Simulation summary

Calculations on substitutional Te on the O site in beta-Ga2O3 (on O bonded to 3 Ga at 1.91 Å on average, magnetization 0 μB per cell at charge +4 and 1 μB per cell at charge +3) with HISS (remark: the same atoms are lower as another defect; one charge is never the lowest (negative U); an unsure charge correction; this method missed its lab check) yield a transition level above valence band (+4/+3) of 2.63 eV and a transition level below conduction band (+4/+3) of 2.76 eV.
With DD-RSH-CAM, we obtain for substitutional C on the N site in zinc-blende BN (remark: a charge may not be stable; a lower state may be missing; this method missed its lab check) a transition level above valence band (+1/0) of 0.25 eV, a transition level below conduction band (+1/0) of 6.29 eV, a transition level above valence band (0/-1) of 1.49 eV and a transition level below conduction band (0/-1) of 5.05 eV.
Calculations on Zn on Sn's site in free-standing monolayer 1T-SnSe2 with r2SCAN+rVV10 (remark: one charge is never the lowest in HSE06 (negative U); such values missed their lab check) yield a transition level above valence band (0/-1) of 1.10 eV, a transition level below conduction band (0/-1) of 0.01 eV, a transition level relative to the vacuum level (0/-1) of -5.24 eV, a transition level above valence band (-1/-2) of 1.30 eV, a transition level below conduction band (-1/-2) of -0.20 eV and a transition level relative to the vacuum level (-1/-2) of -5.03 eV.
Calculations on a Ti interstitial in zirconium oxide (ZrO2) in Pca21, orthorhombic with r2SCAN with HSE06 band edges (remark: a lower state may be missing; less sure for a partly filled d or f shell; the host's gap may be too narrow) yield a transition level above valence band (+4/+3) of 2.78 eV, a transition level below conduction band (+4/+3) of 2.72 eV, a transition level above valence band (+3/+2) of 3.26 eV and a transition level below conduction band (+3/+2) of 2.23 eV.
Calculations on substitutional Bi on the Zn site in zinc indium gallium oxide (ZnInGaO4) in R3m, rhombohedral with HSE06 (remark: spin-orbit coupling matters here, and is left out; the host's gap may be too narrow) yield a transition level above valence band (+3/+2) of 0.88 eV, a transition level below conduction band (+3/+2) of 2.16 eV, a transition level above valence band (+2/+1) of 1.12 eV and a transition level below conduction band (+2/+1) of 1.92 eV.
Calculations on a complex of an O-site vacancy and substitutional F on the O site in monoclinic HfO2 (O sites: CN = 3 to Hf, d_avg = 2.08 Å, and CN = 3 to Hf, d_avg = 2.08 Å, M = 1 μB (q = +2), 0 μB (q = +1), metastable at q = +1) with DD-r2SCAN (remark: the pair isn't bound at some charges) yield a transition level above valence band (+2/+1) of 4.44 eV and a transition level below conduction band (+2/+1) of 2.14 eV.
With DD-RSH-CAM, we obtain for a W interstitial in cubic AlAs (remark: a lower state may be missing; spin-orbit coupling matters here, and is left out; less sure for a partly filled d or f shell; a charge may not be stable; this method missed its lab check) a transition level above valence band (+3/+2) of 0.13 eV and a transition level below conduction band (+3/+2) of 2.10 eV.
With r²SCAN, we obtain for Rh on Al's site in alpha-Al2O3 in R-3c (in its lowest form at each charge) (remark: not checked against measurements) a transition level above valence band (+1/0) of 1.10 eV, a pressure coefficient of the transition level's height above the valence band (+1/0) of 0 meV/GPa and a pressure coefficient of the transition level's depth below the conduction band (+1/0) of 50 meV/GPa.
With r²SCAN, we obtain for Ti on a lattice site in diamond cubic Si (M_tot = 0 μ_B at q = 0, M_tot = 1 μ_B at q = -1) (remark: one charge would lose its carrier to a band; this method missed its lab check) a transition level above valence band (0/-1) of 0.80 eV and a transition level below conduction band (0/-1) of -0.03 eV. Measurements on Si (Fd-3m) find a defect level above the valence band of 0.26 eV (for Ti, acceptor) and a defect level below the conduction band of 0.09 eV (single crystal, for Ti, acceptor, -/0, DLTS).
With HISS, we obtain for a W interstitial in wurtzite GaN in P63mc, hexagonal (M_tot = 2 μ_B at q = +2, M_tot = 1 μ_B at q = +1, metastable state at q = +2) (remark: this method missed its lab check) a transition level above valence band (+2/+1) of 2.64 eV and a transition level below conduction band (+2/+1) of 1.42 eV.
Calculations on substitutional O on the Se site in a freestanding puckered SnSe monolayer with dielectric-dependent range-separated hybrid r2SCAN (remark: one charge is never the lowest in HSE06 (negative U); an unsure charge correction; a charge is only barely stable; such values missed their lab check) yield a transition level above valence band (+2/+1) of 0.22 eV, a transition level below conduction band (+2/+1) of 1.97 eV and a transition level relative to the vacuum level (+2/+1) of -4.86 eV.
Calculations on P on Se's site in free-standing monolayer InSe with dielectric-dependent range-separated hybrid r2SCAN (remark: such values missed their lab check) yield a transition level above valence band (+1/0) of 0.94 eV, a transition level below conduction band (+1/0) of 2.24 eV, a transition level relative to the vacuum level (+1/0) of -6.01 eV, a transition level above valence band (0/-1) of 1.61 eV, a transition level below conduction band (0/-1) of 1.57 eV and a transition level relative to the vacuum level (0/-1) of -5.33 eV.
Calculations on an Ag interstitial in α-SnO in P4/nmm, tetragonal with DD-RSH-CAM + a hydrogenic model with r2SCAN's band mass (remark: an unsure finite-size correction; a lower state may be missing; less sure for a partly filled d or f shell; the host's gap may be too wide; this method missed its lab check) yield a transition level above valence band (+1/0) of 0.49 eV and a transition level below conduction band (+1/0) of 0.01 eV.
With HSE06, we obtain for substitutional vanadium on the Ge site in cristobalite-like GeSe2 in I-42d, tetragonal (remark: less sure for a partly filled d or f shell; the host's gap may be too narrow; this method missed its lab check) a transition level above valence band (0/-1) of 1.07 eV and a transition level below conduction band (0/-1) of 1.40 eV.
Calculations on Nb substituting for Hf in free-standing monolayer 1T-HfS2 with dielectric-dependent range-separated hybrid r2SCAN (remark: such values missed their lab check) yield a transition level above valence band (-1/-2) of 2.88 eV, a transition level below conduction band (-1/-2) of 0.18 eV and a transition level relative to the vacuum level (-1/-2) of -4.62 eV.
Calculations on interstitial Al in In4AsP3 in P-43m (an ordered alloy) with DD-RSH-CAM + a hydrogenic model with r2SCAN's band mass (remark: a lower state may be missing; this method missed its lab check) yield a transition level above valence band (+1/0) of 1.18 eV and a transition level below conduction band (+1/0) of 0.00 eV.
With HSE06, we obtain for substitutional Ti on the Zr site in hafnium zirconium oxide (HfZrO4) in P21, monoclinic (alloy with ordered site occupancies) (remark: less sure for a partly filled d or f shell; the host's gap may be too narrow; this method missed its lab check) a transition level above valence band (0/-1) of 3.67 eV, a transition level below conduction band (0/-1) of 2.07 eV, a transition level above valence band (-1/-2) of 5.15 eV and a transition level below conduction band (-1/-2) of 0.59 eV.
With HSE06, we obtain for Pd on Si's site in 4H-SiC in P63mc (in its lowest form at each charge) (remark: not checked against measurements) a transition level above valence band (0/-1) of 1.56 eV, a pressure coefficient of the transition level's height above the valence band (0/-1) of 7 meV/GPa and a pressure coefficient of the transition level's depth below the conduction band (0/-1) of -5 meV/GPa.
Calculations on N_O in amorphous In-Ga oxide (In:Ga = 2:1) (3-fold O site, pre-defect distances 1.92/1.94 Å to Ga and 2.06 Å to In) with HSE06 (relaxed in HSE06) (remark: a learned potential made the glass; not checked against measurements, and a related check on crystals missed; one site in one model; the glass itself moved as HSE06 relaxed it) yield a transition level above valence band (+1/-1) of 2.28 eV.
Calculations on substitutional Ge on the N site in beta-Si3N4 (on N bonded to 3 Si at 1.73 Å on average, magnetization 0 μB per cell at charge +1 and 1 μB per cell at charge 0) with DD-r2SCAN (remark: one charge is never the lowest (negative U)) yield a transition level above valence band (+1/0) of 3.93 eV and a transition level below conduction band (+1/0) of 3.02 eV.
Calculations on substitutional Ga on the Si site in alpha-quartz SiO2 (lowest-energy configuration for each charge state) with HSEsol (remark: not checked against measurements) yield a transition level above valence band (0/-1) of 1.32 eV, a pressure coefficient of the transition level's height above the valence band (0/-1) of 5 meV/GPa and a pressure coefficient of the transition level's depth below the conduction band (0/-1) of 99 meV/GPa.
With DD-r2SCAN, we obtain for a complex of a H interstitial and a N-site vacancy in wurtzite AlN in P63mc, hexagonal (lowest-energy configuration for each charge state) (remark: not checked against measurements) a transition level above valence band (0/-1) of 5.30 eV, a pressure coefficient of the transition level's height above the valence band (0/-1) of 7 meV/GPa and a pressure coefficient of the transition level's depth below the conduction band (0/-1) of 37 meV/GPa.
Calculations on a vacancy of Be in wurtzite BeO in P63mc (in its lowest form at each charge) with HSEsol (remark: not checked against measurements) yield a transition level above valence band (0/-1) of 1.76 eV, a pressure coefficient of the transition level's height above the valence band (0/-1) of 5 meV/GPa and a pressure coefficient of the transition level's depth below the conduction band (0/-1) of 45 meV/GPa.
With r2SCAN with HSE06 band edges, we obtain for substitutional S on the F site in fluorite CaF2 (remark: an unsure finite-size correction; the carriers may be the host's own; a charge may not be stable; the host's gap may be too narrow; this method missed its lab check) a transition level above valence band (+5/+3) of 1.04 eV and a transition level below conduction band (+5/+3) of 8.41 eV.